r²SCAN+rVV10 run on atomic N adsorbed on diamond(111), with one H on each top C atom, coverage 1.14 per nm², reacted: NH (with H from the surface, on C) (remark: not checked against measurements; other products may be lower) finished: reactive adsorption energy relative to the gas-phase molecule (negative = exothermic) = -2.82 eV
HISS run on zinc blende ZnS in F-43m, N substituting for S, net magnetization 0 μB (q = +1), 1 μB (q = 0) (remark: it has rearranged away from the named sites; a lower electronic state was found; the carrier changes its orbital on the way; one vibration describes it poorly; from an extrapolated curve; such barriers missed their lab check, and real ones can be far lower) finished: classical electron capture barrier at charge +1 from the configuration coordinate diagram = 0.00 eV
PBEsol on HSE06 geometries run on hexagonal La2O3, O–Ge complex (O_i–Ge_La), charge +2, spin 1/2, about C1 symmetry, nucleus: Ge with 4 O at 1.76 to 1.81 Å, part of the defect, 2.79 Å from the atom with the most spin finished: ⁷³Ge NQCC (eQV_zz/h) = -34.5 MHz, spin density integrated over the atom's Voronoi cell = 0.000 electrons
DFT (r2SCAN) run on Pd in Fm-3m, shear plane (111), shear direction [-1-12], remaining stresses zero (remark: a lower, probably false magnetic state was set aside) finished: d(Pd–Pd) (most elongated Pd–Pd bond, shear strain γ = 0%) = 2.765 Å, d(Pd–Pd) (most elongated Pd–Pd bond, shear strain γ = 1.4%) = 2.773 Å, d(Pd–Pd) (most elongated Pd–Pd bond, shear strain γ = 3.5%) = 2.788 Å, d(Pd–Pd) (most elongated Pd–Pd bond, shear strain γ = 7%) = 2.818 Å